Simulation summary

DFT-HSE06 predicts that a vacant O site near the interface of SiO2 on both polar faces of GaN (a-SiO2/GaN(000-1) N-face, interface 2, 1.4 Å into the a-SiO2, site bonded to 2 Si) (remark: one site in one model; this method missed its lab check) has an isotropic Si-29 hyperfine coupling of the atom with the most spin (charge state +1) of -628.4 MHz.
HSE06 (partly with r²SCAN force constants) + T-matrix and Boltzmann transport gives a substitutional Li impurity at the Mg site in B1 magnesium oxide (defect charge -1, concentration 1e20 cm⁻³, carrier-phonon scattering not included) (remark: the same calculation in r2SCAN missed its lab check on dopants that give free carriers; the defect's scattering is probably a little low) a mean phonon-defect scattering rate (2 THz) of 0.098 ns⁻¹, a mean phonon-defect scattering rate (3 THz) of 0.38 ns⁻¹, a mean phonon-defect scattering rate (4 THz) of 1.1 ns⁻¹, a mean phonon-defect scattering rate (6 THz) of 6.6 ns⁻¹, a mean phonon-defect scattering rate (8 THz) of 47 ns⁻¹ and a mean phonon-defect scattering rate (12 THz) of 90 ns⁻¹.
scalar-relativistic r²SCAN gives the yttrium–tantalum neutral-atom pair in isolation (pair potential normalized to the Coulomb repulsion of the bare nuclei, lowest electronic state obtained) (remark: not checked against measurements; lacks spin-orbit coupling, which matters here) a screening function (1.8 Å apart) of 0.000129, a screening function (2 Å apart) of -3.27e-05 and a screening function (2.2 Å apart) of -0.000103.
LAK on r²SCAN geometries gives an O atom (bonded to 2 In, 1 Ga and 1 Zn; to 1 In, 1 Ga and 1 Zn without the defect; 3.95 Å from the defect) at an O vacancy holding one H (charge -1; as H on metal; the missing O was bonded to 1 Ga and 2 Zn; nearest metals Ga at 1.8 Å, Zn at 2.1 Å, Zn at 2.6 Å, In at 2.9 Å and Ga at 3.1 Å) in amorphous InGaZnO4 of low density (5.53 g/cm³) (remark: such values missed their lab check; a learned potential made the glass; the structure isn't a minimum in HSE06; it may ionize in a larger cell; metals trap two of the electrons, and in HSE06 such forms are almost never as stable as charge +1; includes a lasting rearrangement of the glass) a quadrupole coupling C_Q of ¹⁷O of 3.51 MHz.
ωB97M-V/C-PCM//B3LYP-D4 gives rupture of the Si–O bond of Si(OH)2F-OSi(OH)3 (a molecular model of SiO2) by F⁻-assisted water attack in aqueous medium (3 additional explicit water molecules, 1 M etchant, associative mechanism) (remark: this method missed its lab check; the change with temperature is unreliable) a log10 of the Eyring rate per bond in s⁻¹ (80 °C, 1 mol/L of etchant) of 4.9.
optB88-vdW//rev-vdW-DF2 predicts that the reaction Ir(MeCp)(chd)(g) → Ir(s) + chd(g) + cyclo[C(CH2)CHCHCHCH](g) + 1/2 H2(g) (chd: 1,3-cyclohexadiene) (remark: this method missed its lab check, putting depositions too far uphill) has an electronic reaction energy of 0.69 eV, a reaction free energy with each gas at 1 bar (200 °C) of -0.66 eV, a reaction free energy with each gas at 1 bar (300 °C) of -0.90 eV and a reaction free energy with each gas at 1 bar (400 °C) of -1.15 eV.
HSE06-D3(BJ)//r²SCAN+rVV10 predicts that the reaction SiHCl(g) + H* → SiH2Cl* (insertion in a surface bond) at a surface Si atom at a step's edge on Si(001)-(2×1):H with non-rebonded SB steps (4.73 nm² surface cell) (remark: not checked against measurements) has an adsorption energy before reaction (negative if bound) of -0.96 eV and a reaction energy (from the separated reactants to the product) of -2.52 eV.
HSE06 on r²SCAN geometries gives an O atom (bonded to 2 In and 2 Ga at 2.00 to 2.20 Å) in amorphous ternary oxide containing indium and gallium in a mole ratio of 1 to 2 (undefected host, quenched structure no. 1) (remark: such values missed their lab check; a learned potential made the glass) a quadrupole coupling C_Q of ¹⁷O of -1.96 MHz.
LAK on r²SCAN geometries gives an O atom (bonded to 1 In and 2 Zn; to 2 In and 2 Zn without the defect; 2.87 Å from the defect) at interstitial H (charge -1; as H on metal; nearest metals Zn at 1.7 Å, Ga at 1.7 Å, Zn at 2.8 Å, Zn at 2.9 Å and Ga at 3.1 Å) in amorphous In-Ga-Zn-O (In:Ga:Zn = 5:1:3) (remark: such values missed their lab check; a learned potential made the glass; usually not the lowest form at this charge; includes a lasting rearrangement of the glass) a quadrupole coupling C_Q of ¹⁷O of 3.89 MHz.
r²SCAN ΔSCF on r²SCAN+rVV10 geometries gives an O atom (in CO2; bonded to C, and to Al of the surface) of reacted CO2 (turned into CHO3 (with OH from the slab, on Al)) on amorphous Al2O3 surface at a coverage of 7.2 OH per nm² (adsorbed at a surface density of 0.90 × 10¹⁴ per cm²) (remark: not checked against measurements; one small patch, and a learned potential made the glass; the surface is metastable, as it has a lower form; other products may be lower) a core-level O 1s binding-energy shift (relative to O bonded to C in gaseous CO2) of -3.72 eV, an initial-state part of the O 1s shift (relative to O bonded to C in gaseous CO2) of -1.89 eV and a final-state (screening) part of the O 1s shift (relative to O bonded to C in gaseous CO2) of -1.83 eV.
scalar-relativistic r²SCAN gives an isolated pair of neutral Ge and Ag atoms (lowest electronic state found, positive if the Ag end is positive) a dipole moment (2.2 Å apart) of 1.00 D.
TASK gives hexagonal Rh3LaSi2 [P6/mmm] (remark: not checked against measurements; the lattice has imaginary phonons at 295 K in one or more functionals) a product ρλ of resistivity and mean free path (constant mean free path, along a) of 41.8 ×10⁻¹⁶ Ω m², a product ρλ of resistivity and mean free path (constant mean free path, along c) of 8.36 ×10⁻¹⁶ Ω m² and a product ρλ of resistivity and mean free path (constant mean free path, averaged over directions) of 17.9 ×10⁻¹⁶ Ω m².
r²SCAN with semicore states predicts that an O atom (bonded to 2 In and 2 Zn at 1.97 to 2.21 Å) in amorphous In-Ga-Zn oxide (In:Ga:Zn = 3:1:2) (defect-free, quenched sample 5) (remark: such values missed their lab check; a learned potential made the glass) has a quadrupole coupling C_Q of ¹⁷O of -1.67 MHz.
HSE06 on r²SCAN geometries predicts that a Ga atom (bonded to 5 O at 1.84 to 2.04 Å) in amorphous ternary oxide containing gallium and zinc in a mole ratio of 5 to 1 (undefected host, quenched structure no. 2) (remark: such values missed their lab check; a learned potential made the glass; the sign means little, as η is near 1) has a quadrupole coupling C_Q of ⁷¹Ga of -8.9 MHz.
RPBE//rev-vdW-DF2 predicts that the dissociation of SiCl2OC(CH3)(CHC(CH3)(O))* into SiClOC(CH3)(CHC(CH3)(O))* and Cl* on Si-terminated PtSi(011) (lattice parameters b < a < c) (remark: the barrier may be far too high, as the path may not begin at the reactant's lowest pose) has an activation barrier from the adsorbed reactant of 0.53 eV.
r²SCAN+rVV10 with PBEsol's Born charges and ε∞ predicts that a rutile TiO2 supercell (8 formula units) containing 1 oxygen vacancy and 1 Ba substituting for Ti (Cm symmetry, lowest in energy of the configurations tested, zero-stress cell, axes as in ideal rutile (a ≤ b), single domain at constant strain and 0 K) (remark: this method missed its lab check; the rutile cell is partly reconstructed; undoped rutile TiO2 comes out much too soft) has a permittivity between fields of ±1 MV/cm (along c) of 28.4, a polarization induced by 1 MV/cm (along c, in the stiffer sense) of 2.42 μC/cm², an energy density stored at 1 MV/cm (along c, in the stiffer sense) of 1.20 J/cm³, a polarization induced by 1 MV/cm (along c, in the softer sense) of 2.43 μC/cm² and an energy density stored at 1 MV/cm (along c, in the softer sense) of 1.21 J/cm³.
HSE06 on r²SCAN+rVV10 geometries predicts that Zn-Nb codoped zincblende GaN with 33.3% and 16.7% of the cations replaced, respectively (stress-free, Ga24Zn16Nb8N48 SQS supercell, one configuration) (remark: not checked against measurements) has an energy relative to the wurtzite phase of 37.4 meV per formula unit.
DFT-r2SCAN predicts that slip by 1/2[1-10] on the (111) plane in cubic zinc telluride [F-43m] (shuffle-set slip, 2×10²⁰ valence-band holes per cubic centimeter) (remark: not checked against measurements) has a unstable stacking fault energy (relaxed only along the normal) of 763 mJ/m², a fraction of the slip at the energy's maximum (relaxed only along the normal) of 0.5 and a greatest restoring stress (relaxed only along the normal) of 6.02 GPa.
B3LYP-D4/C-PCM predicts that the transition state in the aqueous cleavage of the Sn-O bond of Sn(OH)3-OGa(OH)2(H2O) (a cluster model of an oxide of In, Ga, Zn or Sn, such as IGZO or ITO) by acid hydrolysis with H3O⁺ (3 further explicit waters, etchant at 1 mol/L, hydrolysis; at this point: Sn-O breaks and H transfer) has a Sn-O distance (bond to the leaving group) of 3.338 Å and a magnitude of the imaginary frequency of 60 cm-1.
transition-state theory on r²SCAN+rVV10 predicts that the reaction Si-H + NH3 → Si-NH2 + H2 of one molecule with one Si-H bond in hydrogenated amorphous silicon carbon nitride (SiCN:H) with 21 at.% H (model composition Si46N32C26H28) (one typical bond, r(Si–H) = 1.48 Å, CN(attacked Si) = 1 H + 1 N + 2 C, CN(leaving H) = 1 Si) (remark: not checked against measurements; the glass is a bond-switching model; no tunnelling or back reaction) has a log10 of the prefactor in s⁻¹ (including the zero-point term, 25 °C) of 13.6, a log10 of the prefactor in s⁻¹ (including the zero-point term, 400 °C) of 12.4 and a log10 of the prefactor in s⁻¹ (including the zero-point term, 900 °C) of 12.1.
ωB97M-V//ωB97X-D3(BJ) predicts that the gas-phase silylation Ir(CH2CHCHCH2)Cp + SiH4 → Ir(CH2CHCHCH2)(SiH3) + CpH (remark: not checked against measurements) has a transition-state enthalpy at 298 K (relative to the separated reactants, singlet path, step 2 of 2) of 113.2 kJ/mol.
a collision-limit estimate on PBE0-D3(BJ) predicts that the gas-phase reaction NiCl2(NH2Me) → NiCl2 + MeNH2 (remark: not checked against measurements) has a log10 of an upper bound on the high-pressure rate constant in s⁻¹ (200 °C) of 2.4, a log10 of an upper bound on the high-pressure rate constant in s⁻¹ (300 °C) of 4.9 and a log10 of an upper bound on the high-pressure rate constant in s⁻¹ (400 °C) of 6.7.
PBE0-D3(BJ)//ωB97X-D3(BJ) predicts that S atom loss from gaseous OsS3 to form OsS2 (remark: not checked against measurements) has a bond dissociation energy at 0 K of 4.85 eV.
r²SCAN+rVV10 gives the reaction Ru(tmm)(CO)3 → Ru(tmm)(CO)2* + CO (Ru(tmm)(CO)3 = tricarbonyl(trimethylenemethane)ruthenium) at a full inhibitor layer of 3-hexyne (bound by hexyne + H* → C6H11*; 3.0 per nm²), less one molecule per cell, on hydroxylated monoclinic ZrO2(-111) facet bearing 4.5 bridging OH groups per square nanometer (1.33 nm² supercell) (remark: an unconfirmed saddle; the reference layer relaxed to a lower form) a reacting Ru-O distance at the transition state of 2.65 Å and a reacting Ru-C distance at the transition state of 2.87 Å.